Task: estimate the PBEsol result for the Na interstitial in AlN (at the global minimum of its migration energy profile) (remark: depends on the cell's size; not checked against measurements).
Answer: trace of the relaxation volume tensor for q = +1, E_F at the VBM 10.3 Å^3 and relaxation volume at charge +1, Fermi level at the bottom of the conduction band 16.9 Å^3

Task: estimate the DD-r²SCAN result for interstitial H next to interstitial H in 4H-SiC (P63mc) (in its lowest form at each charge) (remark: not checked against measurements).
Answer: relaxation volume in charge state 0 4.5 Å^3, rate of change of formation energy with (001) in-plane biaxial tensile strain at charge 0 -133 meV/% and strain derivative of the defect formation energy under uniaxial tension along [100], charge state 0 -53 meV/%

Task: estimate the r2SCAN result for Se substituting for O in InGaZnO4 (P2/m) (cation-ordered structure, lowest-energy configuration for each charge state) (remark: not checked against measurements).
Answer: relaxation volume in charge state 0 18.2 Å^3, rate of change of formation energy with (001) in-plane biaxial tensile strain at charge 0 -19 meV/% and strain derivative of the defect formation energy under uniaxial tension along [100], charge state 0 -9 meV/%

Q: What does RPBE give for Pt substituting for Cu in θ-CuAl2 (I4/mcm) (remark: not checked against measurements)?
A: The relaxation volume is 4.9 Å^3, the dE_f/dε for biaxial strain in the (001) plane, tension positive is -25 meV/% and the formation energy change per unit tensile strain under [100] uniaxial stress is -8 meV/%.

Q: What does r2SCAN give for interstitial F in TiSi (Pnma) (most stable site, F next to 4 Ti and 4 Si) (remark: rough, from a coarse k-mesh)?
A: The relaxation volume is 10.1 Å^3.

Task: estimate the r2SCAN result for a vacant Al site in Al3Zr (I4/mmm) (D023, mult. 4, site sym. 4mm).
Answer: defect relaxation volume (128-site supercell) -1.9 Å^3

Task: estimate the HSE06 result for Al on Sn's site next to F on O's site in rutile SnO2 (P42/mnm) (in its lowest form at each charge) (remark: not checked against measurements).
Answer: trace of the relaxation volume tensor for q = +1, E_F at the VBM -5.9 Å^3 and relaxation volume at charge +1, Fermi level at the bottom of the conduction band 2.9 Å^3

Q: What does RPBE give for Ru substituting for Ni in MnP-type NiSi (remark: not checked against measurements)?
A: The relaxation volume is 5.0 Å^3, the dE_f/dε for biaxial strain in the (001) plane, tension positive is 6 meV/% and the formation energy change per unit tensile strain under [100] uniaxial stress is -32 meV/%.

Task: estimate the r2SCAN result for a defect pair of Si substituting for Al and the H interstitial in AlAs (ground-state structure at each charge state q) (remark: the pair may not be bound; not checked against measurements).
Answer: trace of the relaxation volume tensor for q = +2, E_F at the VBM 7.5 Å^3, relaxation volume at charge +2, Fermi level at the bottom of the conduction band 1.2 Å^3, biaxial strain coefficient of the defect formation energy ((001) plane, tensile positive), lowest value over all orientations, charge state +2, Fermi energy at the valence-band edge -52 meV/%, max. slope of formation energy vs. (001) biaxial tensile strain across orientational variants of the defect, q = +2, E_F = VBM -29 meV/%, strain derivative of the defect formation energy for uniaxial stress along [110] (tensile strain positive), charge state +2, E_F at the VBM, minimum over defect orientations -42 meV/% and maximum strain derivative of the defect formation energy over orientations, uniaxial tension along [110], charge state +2, Fermi level at the VBM -7 meV/%

Task: estimate the r2SCAN result for a defect pair of Mg substituting for Ta and a vacant Ta site in WC-type TaN (at the global minimum of its migration energy profile) (remark: not checked against measurements).
Answer: relaxation volume -4.1 Å^3, solute local moment 0.1 Bohr magnetons and defect-induced magnetic moment change ΔM 0.9 Bohr magnetons

Task: estimate the DD-r²SCAN result for a defect pair of a vacant P site and the H interstitial in GaP (ground-state structure at each charge state q) (remark: not checked against measurements).
Answer: trace of the relaxation volume tensor for q = +2, E_F at the VBM 10.0 Å^3, relaxation volume at charge +2, Fermi level at the bottom of the conduction band 4.2 Å^3, strain derivative of the defect formation energy, dE_f/dε, for biaxial tension in the (001) plane, q = +2, E_F at the VBM -65 meV/%, strain derivative of the defect formation energy for uniaxial stress along [110] (tensile strain positive), charge state +2, E_F at the VBM, minimum over defect orientations -37 meV/% and maximum strain derivative of the defect formation energy over orientations, uniaxial tension along [110], charge state +2, Fermi level at the VBM -26 meV/%

Task: estimate the r2SCAN result for Mo vacancy (Va_Mo) diffusion in MoSi2 (I4/mmm) (self-diffusion) (remark: a structure wasn't relaxed in its final electronic state).
Answer: relaxation volume in the lowest-energy state -2.9 Å^3 and transition-state relaxation volume 7.9 Å^3

Q: What does DD-r²SCAN give for Zn substituting for Mg in MgO (ground-state structure at each charge state q) (remark: not checked against measurements)?
A: The relaxation volume in charge state 0 is 0.9 Å^3, the rate of change of formation energy with (001) in-plane biaxial tensile strain at charge 0 is -14 meV/% and the strain derivative of the defect formation energy under uniaxial tension along [110], charge state 0 is -7 meV/%.

Q: What does RPBE give for Zn on Ti's site in rock-salt TiC (Fm-3m) (remark: not checked against measurements)?
A: The relaxation volume is 2.3 Å^3, the dE_f/dε for biaxial strain in the (001) plane, tension positive is -51 meV/% and the formation energy change per unit tensile strain under [100] uniaxial stress is -21 meV/%.

Task: estimate the r2SCAN result for Ti migration by the vacancy mechanism in Ti2N (P42/mnm) (self-diffusion).
Answer: relaxation volume in the lowest-energy state -2.7 Å^3 and transition-state relaxation volume -1.7 Å^3

Q: What does HSE06 give for substitutional Re in Si (ground-state structure at each charge state q)?
A: The trace of the relaxation volume tensor for q = +1, E_F at the VBM is 3.4 Å^3, the relaxation volume at charge +1, Fermi level at the bottom of the conduction band is 0.6 Å^3, the strain derivative of the defect formation energy, dE_f/dε, for biaxial tension in the (001) plane, q = +1, E_F at the VBM is -26 meV/% and the formation energy strain slope, uniaxial tension ∥ [110], q = +1, E_F − E_VBM = 0 is -12 meV/%.